First-principles data

With optB86b-vdW, we obtain for Cu2HgIn2Se5 (Cm, no. 8) (remark: doubtful: it includes the strain energy of another functional's geometry) a formation energy of -0.34 eV per atom.
Calculations on InTlSe2 (R3m, no. 160) with AM05 yield a formation energy of -0.42 eV per atom.
Calculations on Ba2CoGa (R3m, no. 160) with hybrid DFT (HSE06) yield a formation energy of 0.14 eV per atom.
Calculations on Ge2SSeTe2 (P3m1, no. 156) with vdW-DF-cx yield a formation energy of -0.09 eV per atom.